{"compound": "LiPd₂Sn", "space_group": "Fm3̄m", "method": "rev-vdW-DF2", "C44 [GPa]": 56.79, "polycrystalline Poisson's ratio ν (Hill average)": 0.406}